* orthorhombic TiRuNb$_{2}$O$_{8}$ (No. 21): r²SCAN (remark: doubtful: it includes the strain energy of another functional's geometry) energy of mixing from TiNbO4 and RuNbO4 in the I-4m2 structure -51.51 meV/atom